PBEsol gives the (001) surface of Na4SnSe4 (P-421c) (14.5 Å film) an electron affinity of 4.03 eV.